| Formula | System | Method | Remark | Activation energy (Ea) relative to the adsorbed reactant state [eV] |
|---|---|---|---|---|
| the reaction SiH4* → SiH3* + H* on Si-terminated tetragonal MoSi2(112) precovered with 14.5 F per nm² | 1.24 nm² cell | optB88-vdW//rev-vdW-DF2 | the same calculation in rev-vdW-DF2 missed its lab check on clean surfaces' barriers; the surface itself rearranges; the layer has a lower arrangement that the search missed; the barrier may be too high, as the path starts above the reactants' lowest state; the saddle has no imaginary mode on a rigid slab; the layer rearranges into a higher form than its reference, and a lower one may exist; may include a further rebuilding of the surface | 1.35 |
| bond scission of adsorbed CHOH that gives CH* and OH* on the Si-terminated (10-12) surface of TaSi2 | - | rev-vdW-DF2 | this method missed its lab check; the surface itself rearranges | 0.45 |